- IrAl (Pm-3m, No. 221), slip by 1/2[1-11] on (110), ε_∥ = +2% (biaxial, in-plane, tension positive): r²SCAN (remark: not checked against measurements) theoretical shear strength from the maximum slope of the γ-surface slip path, with relaxation only perpendicular to the slip plane 12.69 GPa, generalised stacking fault energy at complete slip, with relaxation restricted to the normal direction 1612 mJ/m²
- Pt (Fm-3m), slip by 1/6[11-2] on (111), under 3% tensile strain along the plane's normal, counting the work against that constant stress: r²SCAN (remark: not checked against measurements) theoretical shear strength from the maximum slope of the γ-surface slip path, with relaxation only perpendicular to the slip plane 2.41 GPa, generalised stacking fault energy at complete slip, with relaxation restricted to the normal direction 247 mJ/m²